First-principles data

compound, case, method, remark, adsorption energy difference from the bare surface (positive if weaker) [eV]
single N atom adsorbed on Ru(0001) with 1.3 preadsorbed hexafluoroacetylacetonate ligands per nm², "1.59 nm² cell, hfac: hexafluoroacetylacetonate", optB88-vdW//rev-vdW-DF2, the same calculation in rev-vdW-DF2 missed its lab check on clean surfaces; the clean surface's cell may differ in width, -0.05